First-principles data

interstitial In in Si-rich a-SiN:H (13 at.% H), EF halfway between the valence and conduction band edges; r²SCAN (remark: not checked against measurements; the glass is a bond-switching model); most stable charge state: 1 e
molybdenum interstitial in amorphous Ga2O3, EF halfway between the valence and conduction band edges; r2SCAN+rVV10 on r2SCAN geometries (remark: not checked against measurements; a learned potential made the glass; a higher charge may be more stable); most stable charge state: 4 e
In interstitial in hydrogenated amorphous silicon nitride (a-SiN:H, 20 at.% H), EF halfway between the valence and conduction band edges; HSE06 on r2SCAN geometries (remark: not checked against measurements; the glass is a bond-switching model; the guest binds to a flaw of the glass in some cells); most stable charge state: 1 e
single Ba impurity in carbon-doped silicon oxide (SiCOH) with 25% CH2 bridging, EF halfway between the valence and conduction band edges; PBEsol on r2SCAN geometries (remark: not checked against measurements; the glass is a bond-switching model); most stable charge state: 2 e
an extra Ge atom in amorphous Si3N4, Fermi level at mid-gap; DD-PBE0 on r2SCAN geometries (remark: not checked against measurements; a learned potential made the glass; no lower charge was tried; the guest binds to a flaw of the glass in some cells); most stable charge state: 0.00 e
an extra Li atom in hydrogenated amorphous silicon, with 10% H, Fermi level at mid-gap; r2SCAN+rVV10 on r2SCAN geometries (remark: not checked against measurements; a learned potential made the glass); most stable charge state: 1 e
an extra Na atom in amorphous LaAlO3, Fermi level at mid-gap; r2SCAN+rVV10 on r2SCAN geometries (remark: not checked against measurements; a learned potential made the glass); most stable charge state: 1 e
an extra Y atom in amorphous InGaZnO4, Fermi level at mid-gap; r2SCAN+rVV10 on r2SCAN geometries (remark: not checked against measurements; a learned potential made the glass); most stable charge state: 3 e
an extra Be atom in amorphous Si3N4, Fermi level at mid-gap; PBEsol on r2SCAN geometries (remark: not checked against measurements; a learned potential made the glass; no lower charge was tried; the guest binds to a flaw of the glass in some cells); most stable charge state: 0.00 e
extra In atom in fluorosilicate glass (SiOF) with 7% F, EF halfway between the valence and conduction band edges; r2SCAN+rVV10 on r2SCAN geometries (remark: not checked against measurements; the glass is a bond-switching model); most stable charge state: 1 e
aluminum interstitial in amorphous Ta2O5, EF halfway between the valence and conduction band edges; r2SCAN+rVV10 on r2SCAN geometries (remark: not checked against measurements; a learned potential made the glass); most stable charge state: 3 e
rhodium interstitial in amorphous Si3N4, EF halfway between the valence and conduction band edges; DD-PBE0 on r2SCAN geometries (remark: not checked against measurements; a learned potential made the glass; no lower charge was tried; the guest binds to a flaw of the glass in some cells); most stable charge state: -1 e